Simulation summary

Si on Hf's site next to Si on Hf's site in monoclinic HfO2 in P21/c (charge +1, spin 1/2, about C1 symmetry) was studied in PBEsol on HSE06 geometries, where its total spin-up minus spin-down population of the Hf atoms equals -0.01 electrons, its total spin-up minus spin-down population of the O atoms equals 1.01 electrons and its total spin-up minus spin-down population of the Si atoms equals 0.00 electrons.